DFT results

Task: estimate the r2SCAN result for BaSn3Pd (space group I4mm).
Answer: density of electronic states g(E) within roughly 0.2 eV on either side of the Fermi level 0.330 states/eV per atom, Drude plasma energy ħω_p averaged over directions 4.617 eV, in-plane Drude plasma frequency 4.972 eV, Drude plasma energy ħω_p along the c axis 3.809 eV, orientationally averaged ρλ figure of merit 19.41 10⁻¹⁶ Ω m² and basal-plane ρλ 17.22 10⁻¹⁶ Ω m²

Task: estimate the PBEsol result for Y2SnS (space group R-3m).
Answer: density of electronic states g(E) within roughly 0.2 eV on either side of the Fermi level 0.608 states/eV per atom, mean carrier speed at the Fermi energy 4.376 10⁵ m/s, isotropic shear modulus μ (Hill approximation) 24.72 GPa, polycrystalline Young's modulus (Hill) 67.13 GPa, elastic stiffness coefficient c11 104.5 GPa and elastic stiffness coefficient c12 51.00 GPa

Q: What does HSE06 give for VNi5 (space group Cmmm)?
A: The density of electronic states g(E) within roughly 0.2 eV on either side of the Fermi level is 0.549 states/eV per atom.

Q: What does r2SCAN+rVV10+SOC give for ScHfZr3 (space group Cm) (+2.4% biaxial strain in the (001) plane)?
A: The density of electronic states g(E) within roughly 0.2 eV on either side of the Fermi level is 1.453 states/eV per atom.

Q: What does HSE06 give for MgTaIr2 (space group Fm-3m)?
A: The density of electronic states g(E) within roughly 0.2 eV on either side of the Fermi level is 0.705 states/eV per atom and the mean carrier speed at the Fermi energy is 4.385 10⁵ m/s.

Task: estimate the LDA result for ordered Ba0.5Sr0.5GaGe (space group P4mm).
Answer: density of electronic states g(E) within roughly 0.2 eV on either side of the Fermi level 0.419 states/eV per atom

Task: estimate the HSE06 result for rock-salt InP (space group Fm-3m).
Answer: density of electronic states g(E) within roughly 0.2 eV on either side of the Fermi level 0.444 states/eV per atom and mean carrier speed at the Fermi energy 7.714 10⁵ m/s

Q: What does PBEsol give for Ta2Ge (space group I4/mmm)?
A: The density of electronic states g(E) within roughly 0.2 eV on either side of the Fermi level is 0.485 states/eV per atom and the mean carrier speed at the Fermi energy is 5.371 10⁵ m/s.

Task: estimate the SCAN result for ordered W0.5Mo0.5C (space group Amm2).
Answer: density of electronic states g(E) within roughly 0.2 eV on either side of the Fermi level 0.175 states/eV per atom

Task: estimate the r2SCAN+SOC result for ScPdCuSn (space group F-43m).
Answer: density of electronic states g(E) within roughly 0.2 eV on either side of the Fermi level 0.343 states/eV per atom and mean carrier speed at the Fermi energy 5.541 10⁵ m/s

Q: What does PBEsol give for Sc3ZnAl2 (space group P4/mmm) (under biaxial strain of -1.5% in the (110) plane)?
A: The density of electronic states g(E) within roughly 0.2 eV on either side of the Fermi level is 0.565 states/eV per atom, the ΔE vs. the undeformed cell is 5.277 meV per atom and the mean biaxial stress (tension positive) is -3.113 GPa.

Task: estimate the LDA result for RuPtZnAl (space group F-43m).
Answer: density of electronic states g(E) within roughly 0.2 eV on either side of the Fermi level 0.289 states/eV per atom, mean carrier speed at the Fermi energy 7.873 10⁵ m/s, Drude plasma energy ħω_p averaged over directions 6.021 eV and orientationally averaged ρλ figure of merit 11.04 10⁻¹⁶ Ω m²

Task: estimate the WC result for Mg3Cu2In (space group P4/mmm).
Answer: density of electronic states g(E) within roughly 0.2 eV on either side of the Fermi level 0.301 states/eV per atom

Q: What does HSEsol give for Rh2CuAl (space group P4/mmm)?
A: The density of electronic states g(E) within roughly 0.2 eV on either side of the Fermi level is 0.601 states/eV per atom and the mean carrier speed at the Fermi energy is 4.324 10⁵ m/s.

Q: What does HSE06 give for LaGa2Ge2 (space group P-3m1)?
A: The density of electronic states g(E) within roughly 0.2 eV on either side of the Fermi level is 0.275 states/eV per atom.

Task: estimate the WC result for Cr4N (space group Cmmm) (P = 2.5 GPa).
Answer: density of electronic states g(E) within roughly 0.2 eV on either side of the Fermi level 1.045 states/eV per atom

Task: estimate the PBEsol result for ZrPtIn (space group F-43m).
Answer: density of electronic states g(E) within roughly 0.2 eV on either side of the Fermi level 1.924 states/eV per atom and mean carrier speed at the Fermi energy 1.638 10⁵ m/s

Task: estimate the OFR2 result for LaNiZnGe (space group R3m).
Answer: density of electronic states g(E) within roughly 0.2 eV on either side of the Fermi level 0.656 states/eV per atom and mean carrier speed at the Fermi energy 3.694 10⁵ m/s

Q: What does r2SCAN give for In6Al2O (space group Fm-3m) (on the lattice of Sc6Al2O) (remark: doubtful)?
A: The density of electronic states g(E) within roughly 0.2 eV on either side of the Fermi level is 0.381 states/eV per atom.

Q: What does PBEsol give for SrCuSn (space group P63/mmc) (in the unit cell of SrCuGe)?
A: The density of electronic states g(E) within roughly 0.2 eV on either side of the Fermi level is 0.676 states/eV per atom, the Drude plasma energy ħω_p averaged over directions is 5.041 eV, the in-plane Drude plasma frequency is 6.091 eV, the Drude plasma energy ħω_p along the c axis is 1.427 eV, the orientationally averaged ρλ figure of merit is 14.24 10⁻¹⁶ Ω m² and the basal-plane ρλ is 10.25 10⁻¹⁶ Ω m².

Q: What does LDA give for Au2CuSn (space group R3m)?
A: The density of electronic states g(E) within roughly 0.2 eV on either side of the Fermi level is 0.348 states/eV per atom and the mean carrier speed at the Fermi energy is 9.511 10⁵ m/s.

Q: What does LAK give for Cd6Si2N (space group Fm-3m)?
A: The density of electronic states g(E) within roughly 0.2 eV on either side of the Fermi level is 0.318 states/eV per atom.

Q: What does PBEsol give for Sr2Cu (space group Pnnm)?
A: The density of electronic states g(E) within roughly 0.2 eV on either side of the Fermi level is 0.665 states/eV per atom, the isotropic shear modulus μ (Hill approximation) is 9.63 GPa, the polycrystalline Young's modulus (Hill) is 24.91 GPa, the Voigt-Reuss-Hill Poisson ratio ν_VRH is 0.293, the polycrystalline longitudinal sound velocity is 3.080 km s⁻¹ and the isotropic aggregate V_S is 1.667 km s⁻¹.

Q: What does optB88-vdW give for Ba2MgIn3 (space group Cm) (P = 0.5 GPa)?
A: The density of electronic states g(E) within roughly 0.2 eV on either side of the Fermi level is 0.570 states/eV per atom.

Task: estimate the PBEsol result for Au4InSn3 (space group Pmm2) (on the lattice of Au4AgSn3).
Answer: density of electronic states g(E) within roughly 0.2 eV on either side of the Fermi level 0.314 states/eV per atom

Q: What does r2SCAN give for Sb3Ga2N4As (space group R3m) (in the unit cell of In3Ga2N4As) (remark: doubtful)?
A: The density of electronic states g(E) within roughly 0.2 eV on either side of the Fermi level is 0.200 states/eV per atom.

Task: estimate the PBEsol result for Ti2V (space group Cmcm).
Answer: density of electronic states g(E) within roughly 0.2 eV on either side of the Fermi level 1.356 states/eV per atom

Q: What does r2SCAN+SOC give for VMoP2 (space group Pmc21)?
A: The density of electronic states g(E) within roughly 0.2 eV on either side of the Fermi level is 0.590 states/eV per atom.

Task: estimate the r2SCAN result for CoAl5 (space group Pmmm).
Answer: density of electronic states g(E) within roughly 0.2 eV on either side of the Fermi level 0.418 states/eV per atom

Q: What does r2SCAN give for LaAuAl3 (space group I4mm)?
A: The density of electronic states g(E) within roughly 0.2 eV on either side of the Fermi level is 0.238 states/eV per atom, the Drude plasma energy ħω_p averaged over directions is 4.189 eV, the in-plane Drude plasma frequency is 4.282 eV, the Drude plasma energy ħω_p along the c axis is 3.997 eV, the orientationally averaged ρλ figure of merit is 22.40 10⁻¹⁶ Ω m² and the basal-plane ρλ is 21.98 10⁻¹⁶ Ω m².

Task: estimate the MS-PBEl result for Ni2Ge (space group P63/mmc) (under biaxial strain of +2% in the (0001) plane).
Answer: density of electronic states g(E) within roughly 0.2 eV on either side of the Fermi level 0.605 states/eV per atom, ΔE vs. the undeformed cell 14.14 meV per atom and mean biaxial stress (tension positive) 8.446 GPa

Task: estimate the r2SCAN+rVV10 result for NiIr2 (space group P-3m1) (in the unit cell of RuIr2).
Answer: density of electronic states g(E) within roughly 0.2 eV on either side of the Fermi level 1.024 states/eV per atom, mean carrier speed at the Fermi energy 4.425 10⁵ m/s, degree of spin polarisation around E_F -19.81 % and highest spin magnetic moment among all atomic sites 0.806 Bohr magnetons